Calculated properties

When a N$_{\mathrm{S}}$ center (site 4 of 8) in Ta$_{2}$WSnS$_{8}$ (P1) (1 in 16) is calculated with r2SCAN+rVV10, the average DOS within approximately ±0.4 eV of the Fermi level is 0.296 states/eV per atom. When Sr$_{3}$SiCl$_{2}$ (100) (Immm) (12.2 Å film) is calculated with PET-MAD-S 1.6 (machine-learned potential), the surface energy γ is 0.43 J/m^2. We ran HISS on CuPb$_{2}$ (Fm$\bar{3}$m) and found that its theoretical VBM–CBM gap is 0.00 eV. When ordered Mg$_{0.5}$Zn$_{0.5}$Ag (110) (Fm$\bar{3}$m) (4.5 Å film) is calculated with r²SCAN, the surface energy γ is 0.89 J/m^2. We ran LDA on Ti$_{3}$Pd$_{5}$ (Ibam) and found that its average DOS within approximately ±0.4 eV of the Fermi level is 0.815 states/eV per atom. When Na$_{2}$LaSbS$_{4}$ (P2/m) is calculated with LDA, the enthalpy of formation is -1.35 eV atom⁻¹. We ran r2SCAN+rVV10 on HfCo2Ga (Fm-3m) and found that its average DOS within approximately ±0.4 eV of the Fermi level is 0.419 states/eV per atom, its spin polarisation in the vicinity of the Fermi level is 54.45 % and its maximum spin magnetic moment on a single atom is 0.743 μ_B. We ran PBEsol on CsRbNiCl$_{5}$ (Imm2) and found that its conduction-band effective mass is 1.69 m_e.